Calculated properties

r2SCAN+rVV10//rev-vdW-DF2 run on the reaction Al(N(CH3)2)(Cp)* → Al(N(CH3)2)* + (Cp)* on Al/Co-terminated CoAl(110) (remark: the same calculation in rev-vdW-DF2 missed its lab check; the slab's lower magnetic state isn't used) finished: activation energy from the adsorbed reactant = 0.55 eV
RPBE//rev-vdW-DF2 run on PF2O(a) → PF2(a) + O(a) on the Mo(110) facet finished: activation energy from the adsorbed reactant = 0.62 eV
optB88-vdW//rev-vdW-DF2 run on the reaction CH3CH2OH* → CH3CHOH* + H* on Cu(111) (remark: the same calculation in rev-vdW-DF2 missed its lab check) finished: activation energy from the adsorbed reactant = 1.41 eV, ETS relative to the gas-phase reactant = 0.85 eV
rev-vdW-DF2 run on CH3CH(CH3)NCHCNCH(CH3)CH3* → CH3CH(CH3)NCCHNC(CH3)CH3* + H* on Co/Si-terminated CoSi(100) (remark: this method missed its lab check) finished: activation energy from the adsorbed reactant = 0.86 eV